Calculated properties

magnesium nickel oxide (MgNiO2) in #47 by DFT-HSE06 → longest center-to-vertex distance in the Mg coordination polyhedron 2.092 angstrom
Ga3Ir3TiHf2Mg3 in #44 by DFT-r2SCAN → longest center-to-vertex distance in the Mg coordination polyhedron 3.360 angstrom
PtPdMg2Sr2Si4 in #21, +1.5% biaxial strain in the (100) plane by DFT-r2SCAN → longest center-to-vertex distance in the Mg coordination polyhedron 2.638 angstrom, out-of-plane strain normal to (100) -0.998 %
Sr5MgS6 in C2/m, +1.2% uniaxial strain along [010] by DFT-HSE06 → longest center-to-vertex distance in the Mg coordination polyhedron 2.833 angstrom, mean lateral strain ε_lat -0.299 %
SnMgP2O8 in #12, -1.5% biaxial strain in the (100) plane by DFT-r2SCAN → longest center-to-vertex distance in the Mg coordination polyhedron 2.163 angstrom, out-of-plane strain normal to (100) 0.985 %
intermetallic Co2RhNi3Mg6 in #71, +1% biaxial strain in the (001) plane by DFT-r2SCAN → longest center-to-vertex distance in the Mg coordination polyhedron 2.650 angstrom, out-of-plane strain normal to (001) -0.608 %